First-principles data

crystal  case  functional  remark  result
C on O's site with added H near the interface of amorphous Al2O3 on amorphous InGaZnO4  6.3 Å into the amorphous InGaZnO4 from interface 2  hybrid DFT (HSE06)  one site in one model; one charge is only metastable; the passivant doesn't stay bonded at the defect; includes a wider rearrangement of the stack; an unsure charge correction; this method missed its lab check  thermodynamic charge-state transition energy (+5/+4) measured from the valence band top of amorphous InGaZnO4 5.81 eV
N on O's site near the interface of amorphous SiO2 on amorphous InGaZnO4  1.3 Å into the amorphous InGaZnO4 from interface 1  HISS  one site in one model; a metastable level in HSE06; includes a wider rearrangement of the stack; a lower state of another sort isn't counted; an unsure charge correction; the same calculation in HSE06 missed its lab check  thermodynamic charge-state transition energy (+5/+4) measured from the valence band top of amorphous InGaZnO4 2.42 eV
C on O's site near the interface of amorphous HfO2 on amorphous InGaZnO4  3.1 Å into the amorphous InGaZnO4 from interface 1  HISS  one site in one model; one charge is only metastable; the glass itself may hold the carrier; includes a wider rearrangement of the stack; the same calculation in HSE06 missed its lab check  thermodynamic charge-state transition energy (0/-1) measured from the valence band top of amorphous InGaZnO4 4.05 eV